Compound	System	Method	min. d(B–Co), adsorbate B to surface Co [Å]
B2H6 adsorbed on bare Co(0001)	coverage 1.19 per nm², reacted: split into B2H5 (on Co) and H (on Co), 2 B-H bonds opened	vdW-DF2	2.18